First-principles data

tetragonal La$_{7}$Bi$_{2}$SbN$_{2}$ (I4/mmm, #139), v$_{\mathrm{La}}^{0}$ center (site 1 of 3), 24-atom host supercell, chemical potentials taken from the elemental phases | GGA-PBEsol | energy of formation: 0.74 eV
tetragonal Na$_{4}$InBr$_{5}$(1 0 0) surface (I4/m, #87), thickness t = 9.6 Å | DFT-LDA | valence band maximum below the vacuum level: 5.30 eV
Na2TiNi2S4 (C2/m) | GGA-PBEsol | frequency of the lowest Γ-point optical mode (negative values denote imaginary frequencies): 93.15 cm^-1
triclinic BaCu$_{2}$Sb$_{2}$Se$_{6}$(0 1 0) surface (P-1, #2), thickness t = 6.8 Å | HISS | calculated bandgap: 1.48 eV